Simulation summary

C15 NbCr2 (Fd-3m), V substituting for Cr, 1 in 16; MS0; substitution energy E$_{sub}$: -0.55 eV
Al$_{8}$Ge (I4/mmm, No. 139), point defect Zn$_\text{Al}$ (next to 11 Al and 1 Ge), sublattice concentration 1/24; SCAN; DOS within ~0.4 eV of E$_{F}$: 0.418 states/eV per atom
Hg$_{2}$ORb$_{4}$(0 1 0) surface (C2/m, No. 12), film thickness 10.6 Å; MACE-MPA-0 (machine-learned potential); surface energy: 0.10 J/m^2
Cu$_{4}$Pt$_{5}$(1 0 0) surface (I4/mmm, No. 139), film thickness 16.1 Å; r2SCAN+SOC; electron work function: 4.86 eV
PbP2O6 (P21/c), neutral P vacancy (site 1 of 4), 72-atom cell; vdW-DF; total spin magnetic moment of the cell: 1 Bohr magnetons; largest atomic spin magnetic moment: 0.516 Bohr magnetons
CuMoNi(11$\bar{2}$0) surface (P$\bar{6}$m2, No. 187), film thickness 6.1 Å; HISS; calculated bandgap energy: 0.00 eV
ScCo (Pm-3m), W substituting for Sc, 1 in 16; AM05 (remark: doubtful: it includes the strain energy of another functional's geometry); substitution energy E$_{sub}$: 0.94 eV
tetragonal zircon BiO$_{4}$V, point defect Co$_\text{Bi}$, 12.5% Co substitution; PBEsol+DMFT; largest lasting magnetic moment of any d shell in the paramagnetic regime: 3.754 Bohr magnetons; instantaneous d-shell moment (maximum over sites): 3.786 Bohr magnetons
Ag$_{4}$Ba$_{2}$Ge$_{3}$Sn (P$\bar{4}$m2, No. 115), point defect V$_\text{Ag}^{0}$ (site 3 of 3), 40-atom supercell, referenced to the pure elements; HSE06 (remark: doubtful: it includes the strain energy of another functional's geometry); defect formation enthalpy ΔH$_{f}$: 0.56 eV
corundum-type In$_{2}$O$_{3}$; LDA (remark: doubtful: it includes the strain energy of another functional's geometry); ΔH$_{f}$: -1.90 eV atom⁻¹ [experiment: formation enthalpy = -925.92 kJ/mol (α, 298 K)]
HfIr2Zn (Fm-3m), (110) surface, 6.6 Å film; r2SCAN; average nearest-neighbor distance: 2.641 angstrom; distance between the top and bottom atomic planes of the slab: 4.987 angstrom; shortest interatomic contact: 2.585 angstrom
L12 Fe$_{3}$Ge, point defect Ag$_\text{Ge}$, 12.5% Ag substitution; PBEsol; DOS within ~0.4 eV of E$_{F}$: 0.767 states/eV per atom; spin polarisation in the vicinity of the Fermi level: -45.04 %; total spin magnetic moment of the cell: 52.82 Bohr magnetons; largest atomic spin magnetic moment: 2.283 Bohr magnetons